Computed values

Calculations on TiIrCoGe (I-4m2) with vdW-DF-cx (remark: doubtful: it includes the strain energy of another functional's geometry) yield a formation energy of -0.58 eV atom⁻¹. Calculations on ZnCsAs (C2/m, #12) with hybrid DFT (HSE06) yield a formation energy of -0.50 eV atom⁻¹. Calculations on Sn2TiO4 (P42/mbc) with DFT (r2SCAN) (remark: doubtful: it includes the strain energy of another functional's geometry) yield a formation energy of -2.24 eV atom⁻¹. With DFT (LDA), we obtain for Zn11Ca (I41/amd, #141) (remark: doubtful: it includes the strain energy of another functional's geometry) a formation energy of -0.18 eV atom⁻¹. Calculations on RuCuAl3 (I4mm) with DFT-PBEsol yield a formation energy of -0.42 eV atom⁻¹. With MACE-MPA-0+D3(BJ) (machine-learned potential), we obtain for IrPS3Se (C2/m, #12) a formation energy of -0.32 eV atom⁻¹. With DFT (r2SCAN), we obtain for Zr2Mo2C3 (R3m) a formation energy of -0.44 eV atom⁻¹. With DFT (LDA), we obtain for LiInSe2 (I41/amd) (remark: doubtful: it includes the strain energy of another functional's geometry) a formation energy of -0.78 eV atom⁻¹. With DFT (r2SCAN), we obtain for ZnMgGeO4 (Cm, #8) a formation energy of -2.00 eV atom⁻¹. With DFT (r2SCAN), we obtain for ordered ZrSe0.75S0.25 (I4mm, #107) a formation energy of -1.46 eV atom⁻¹. Calculations on Cr8C7P (C2, #5) with DFT (r2SCAN) yield a formation energy of 0.44 eV atom⁻¹. With DFT (LDA), we obtain for In3RhIr2TiZr2 (Amm2, #38) (remark: doubtful: it includes the strain energy of another functional's geometry) a formation energy of -0.62 eV atom⁻¹. With hybrid DFT (HSE06), we obtain for PtCa2As2 (C2/m, #12) (remark: doubtful: it includes the strain energy of another functional's geometry) a formation energy of -1.11 eV atom⁻¹. Calculations on RuPt4Pd3 (I4/mmm) with MACE-MPA-0 (machine-learned potential) yield a formation energy of 0.00 eV atom⁻¹. Calculations on BaAg2InSe4 (I-42m) with r2SCAN+D3(BJ)-ATM+SOC (remark: doubtful: it includes the strain energy of another functional's geometry) yield a formation energy of -0.89 eV atom⁻¹. With BEEF-vdW, we obtain for Sn3Pd12W (P4/mmm, #123) (remark: doubtful: it includes the strain energy of another functional's geometry) a formation energy of -0.33 eV atom⁻¹.